At the r2SCAN ΔSCF on r2SCAN+rVV10 geometries level, a surface Zr atom (bonded to 6 O, and to O of the adsorbate; 1.3 Å below the adsorbate-free surface's top heavy atom) beside the adsorbed product of the step O-HfCl3* + H2O → O-HfCl2(OH)* + HCl (earlier: HfCl4 binds at O-H and loses Cl as HCl) on OH-terminated m-ZrO2(-111) (4.5 bridging OH nm⁻²) (coverage 0.75 per nm²) (remark: its lab check passed, but had no case like this; the product may have lower forms; less sure for a transition metal in a compound) shows a Zr 3d5/2 relative binding energy (substrate line set to zero) of 0.09 eV, a Zr 3d5/2 core-level shift excluding final-state screening, relative to the same line of the substrate of -0.01 eV and a Zr 3d5/2 final-state shift vs. the substrate line of 0.10 eV.
At the r2SCAN ΔSCF on r2SCAN+rVV10 geometries level, a Zr atom (in C6H18N3Zr; bonded to 3 N, and to 3 O of the surface) of the adsorbed product of the step O-H* + Zr(NMe2)4 → O-Zr(NMe2)3* + HNMe2 on α-Al2O3 (0001) (hydroxylated, bridging OH: 15.3 nm⁻²) (coverage 0.73 per nm²) (remark: not checked against measurements; the product may have lower forms; less sure for a transition metal in a compound) shows a core-level Zr 3d5/2 binding-energy shift (relative to Zr bonded to 4 N in gaseous Zr(NMe2)4) of -0.66 eV, an initial-state part of the Zr 3d5/2 shift (relative to Zr bonded to 4 N in gaseous Zr(NMe2)4) of -0.02 eV and a final-state (screening) part of the Zr 3d5/2 shift (relative to Zr bonded to 4 N in gaseous Zr(NMe2)4) of -0.64 eV.
According to HSE06 ΔSCF on r2SCAN+rVV10 geometries, a Zr atom (bonded to 4 Cl, and to 2 O of the surface) of intact adsorbed ZrCl4 on amorphous SiO2 with 4.1 OH groups/nm² (coverage 0.69 per nm²) (remark: not checked against measurements; one small patch, and a learned potential made the glass; the surface is metastable, as it has a lower form; less sure for a transition metal in a compound) has a Zr 3d5/2 BE shift from Zr with 4 bonded Cl neighbors in ZrCl4 vapor of -1.16 eV.
At the HSE06 ΔSCF on r2SCAN+rVV10 geometries level, a Zr atom (in Cl3Zr; bonded to 3 Cl, and to 4 N of the surface) of the adsorbed product of the step N-H* + ZrCl4 → N-ZrCl3* + HCl on (0001) face of beta-Si3N4 bearing 6.0 NH2 and 6.0 NH species per square nanometre (coverage 0.67 per nm²) (remark: not checked against measurements; the product may have lower forms; less sure, as electrons probably drifted into a level that the hole pulls down; less sure for a transition metal in a compound) shows a Zr 3d5/2 BE shift from Zr with 4 bonded Cl neighbors in ZrCl4 vapor of -3.92 eV.
At the RPBE ΔSCF on r2SCAN+rVV10 geometries level, a Zr atom (bonded to 4 Cl, and to 4 Al of the surface) of intact adsorbed ZrCl4 on bare Al(111) surface (coverage 0.91 per nm²) (remark: not checked against measurements; less sure for a transition metal in a compound) shows an EB(Zr 3d5/2) + Φ(adsorbate-free surface) − EB(Zr 3d5/2 of Zr bonded to 4 Cl in gas-phase ZrCl4) of -4.79 eV.
At the RPBE ΔSCF on r2SCAN+rVV10 geometries level, a Zr atom (bonded to 4 Cl, and to O and Ru of the surface) of intact adsorbed ZrCl4 on Ru(0001) with one hcp-bound O atom per four top-layer Ru atoms (2×2 periodicity) (coverage 0.99 per nm²) (remark: not checked against measurements; less sure for a transition metal in a compound) shows an EB(Zr 3d5/2) + Φ(adsorbate-free surface) − EB(Zr 3d5/2 of Zr bonded to 4 Cl in gas-phase ZrCl4) of -3.24 eV.
At the HSE06 ΔSCF on r2SCAN+rVV10 geometries level, a Zr atom (bonded to 4 F) of gaseous zirconium tetrafluoride (ZrF4) (isolated molecule) (remark: its lab check passed, but lacked some of these elements; less sure for a transition metal in a compound) shows a Zr 3d5/2 BE shift from Zr with 4 bonded Cl neighbors in ZrCl4 vapor of 1.42 eV.